Computed values

hafnon (hafnium(IV) silicate), Cu(Hf), μ_tot(q = +1) = 4 μB, μ_tot(q = 0) = 3 μB by r2SCAN + one-dimensional multiphonon theory with HSE06 coupling (remark: the same atoms are lower as another defect; the spin is unsure; one charge would lose its carrier to a band; such values missed their lab check badly, and real capture can be far faster) → σp (direct multiphonon, 300 K, q = 0) 4e-18 cm²